Simulation summary

AlCo₃Mn₂ (space group Cmmm)
functional: DFT-r2SCAN
V/N: 11.4 Å³/atom

Au₄CeSi₂ (space group Cmmm)
functional: DFT-r2SCAN
theoretical band gap with SOC: 0.00 eV

NiFeV₂ (space group P4/mmm)
functional: DFT-r2SCAN
average QTAIM atomic volume of V: 10.5 Å^3
average QTAIM atomic volume of Fe: 14.4 Å^3
average QTAIM atomic volume of Ni: 14.5 Å^3

FeLa₃O₇ (space group Cmcm)
functional: r2SCAN+U
iron site moment: 2.93 Bohr magnetons

Ag3In3Ga8 (space group Immm)
functional: DFT-r2SCAN
plasma energy: 5.88 eV
r.m.s. Fermi speed: 8.82 ×10⁵ m/s
ρ0λ product: 13.5 ×10⁻¹⁶ Ω m²
lowest free-carrier plasma energy: 5.20 eV
highest plasma frequency ωp in any direction: 6.86 eV
resistivity–mean free path product along the best axis: 10.3 ×10⁻¹⁶ Ω m²

C12H12Br2Cl2CuN2 (space group P-1)
functional: r2SCAN+rVV10
mean atoms-in-molecules (AIM) charge on N: -1.31 e
mean atoms-in-molecules (AIM) charge on H: 0.07 e
mean atoms-in-molecules (AIM) charge on Cu: 0.94 e
mean atoms-in-molecules (AIM) charge on C: 0.20 e
mean atoms-in-molecules (AIM) charge on Br: -0.57 e
mean atoms-in-molecules (AIM) charge on Cl: -0.21 e

Mn₃S₄ (space group P1̄)
functional: DFT-r2SCAN
average QTAIM atomic volume of Mn: 10.7 Å^3
average QTAIM atomic volume of S: 24.0 Å^3

Sn2O(C4O4)·H2O (space group C2/m)
functional: r2SCAN+rVV10
elastic constant C11: 35.7 GPa
elastic constant C12: 7.9 GPa
elastic constant C13: 13.7 GPa
elastic constant C22: 118 GPa
elastic constant C23: 48.7 GPa
elastic constant C33: 101 GPa

TiRhZnIn (space group F-43m)
functional: DFT-r2SCAN
Ti 3d contribution to N(EF) in states per eV per Ti atom: 0.73
Rh 4d contribution to N(EF) in states per eV per Rh atom: 0.26
Zn 3d contribution to N(EF) in states per eV per Zn atom: 0.013
In 5s contribution to N(EF) in states per eV per In atom: 0.005
In 5p contribution to N(EF) in states per eV per In atom: 0.16

SrCrTeO6 (space group P312)
functional: DFT-r2SCAN
electric field gradient Vzz at Sr: -5.10 ×10²¹ V/m²
EFG asymmetry parameter η at the Sr site: 0.65
Sr NQCC (absolute value): 37.6 MHz
highest pure quadrupole resonance frequency of strontium: 6.05 MHz
electric field gradient Vzz at Cr: -8.47 ×10²¹ V/m²
EFG asymmetry parameter η at the Cr site: 0.09

ordered Rb₀.₅K₂.₅Bi (space group P3m1)
functional: r2SCAN+rVV10
conduction-band effective mass parallel to the ab plane: 0.14 m_e
c-axis electron effective mass: 0.10 m_e

Ca2Cu4Si3P (space group P4mm)
functional: DFT-r2SCAN
E_f: -0.52 eV/atom

InPt₄Ca (space group F4̄3m)
functional: DFT-r2SCAN
E_f: -0.73 eV/atom

SrGe₂I₆ (space group C2/m)
functional: r2SCAN+rVV10
mean atoms-in-molecules (AIM) charge on Sr: 1.52 e
mean atoms-in-molecules (AIM) charge on Ge: 0.76 e
mean atoms-in-molecules (AIM) charge on I: -0.51 e

Ga₆RuSr (space group P4/mmm)
functional: DFT-r2SCAN
V/N: 19.2 Å³/atom

KFr₂Br₃ (space group P3̄m1)
functional: r2SCAN+rVV10
conduction-band effective mass parallel to the ab plane: 0.35 m_e
c-axis electron effective mass: 0.38 m_e

ThPbCs₂S₄ (space group P2/m)
functional: r2SCAN+rVV10
electron effective mass along b: 0.46 m_e
conduction-band effective mass along the [101] axis: 0.58 m_e
electron mass 6° off the [101̄] direction: 2.8 m_e

ReTl₂I₄Cl₂ (space group C2/m)
functional: r2SCAN+rVV10
effective hole mass 21° away from the [101] direction: 1.4 m_e
effective hole mass parallel to b: 1.5 m_e
effective hole mass 16° away from the [101̄] direction: 1.6 m_e

Co₄MoHf (space group F4̄3m)
functional: DFT-r2SCAN
bare conduction-electron plasma energy Ep: 2.61 eV
first (lowest) plasmon energy: 9.40 eV
plasmonic quality factor −ε1/ε2 at 633 nm: 0.09
solar absorptance at zero transmittance: 35 %
visible light transmittance of a 10 nm film: 17 %
avg. Im ε_inter for λ from 800 to 2500 nm: 68

Ru₄MnSr₁₀O₂₀ (space group I4/mmm)
functional: r2SCAN+U
E_f: -2.50 eV/atom

Tm₅Ge₃C (space group P6₃/mcm)
functional: DFT-r2SCAN
N(EF): 0.66 per eV per atom

RuYB (space group P6̄m2)
functional: DFT-r2SCAN
reflectance dip wavelength: 520 nm
R_min at the reflectivity dip: 50 %

chromium antimonate (space group Cmmm)
functional: DFT-HSE06
largest sphere-integrated Cr moment magnitude: 2.47 Bohr magnetons

C₁₂H₂₄N₂O₆S₂V (space group P1)
functional: r2SCAN+rVV10
E_f: -0.47 eV/atom